Task: estimate the r2SCAN+SOC result for the (010) surface plane of Hf3Mo2Pd (Cmmm, orthorhombic) (slab thickness = 6.9 Å).
Answer: work function Φ 4.53 eV

Task: estimate the GGA-PBEsol result for the (110) surface plane of TiNi2Cu (P4/mmm, tetragonal) (slab thickness = 10.7 Å).
Answer: work function Φ 4.71 eV

Task: estimate the rVV10 result for the (100) surface plane of UIr2Si2 (P4/nmm, tetragonal) (slab thickness = 8.1 Å) (remark: not the ground state).
Answer: work function Φ 4.58 eV

Task: estimate the WC result for a (11-20) film of LiCrSe2 (about 7 Å thick ({110} on the underlying cubic axes)).
Answer: work function Φ 4.61 eV